Within optPBE-vdW, NbPt2Se4Te2 in C2/m is found to have an average volume per atom of 26 Å^3/atom.
Ni3Co2Cu in P-3m1 was studied in PET-OMat-S (machine-learned potential), where its average volume per atom equals 11 Å^3/atom.
Hg4Bi7Sb in P3m1 was studied in GGA-PBEsol, where its average volume per atom equals 30 Å^3/atom.
Within r²SCAN, Mo6B2Ge in P312 is found to have an average volume per atom of 15 Å^3/atom.